Simulation summary

At the DFT-LDA level, SnMgN2 in No. 156 shows a bulk modulus of 121 GPa.
At the r2SCAN meta-GGA level, ordered Ge0.25Si0.75 in No. 115 shows a bulk modulus of 91 GPa.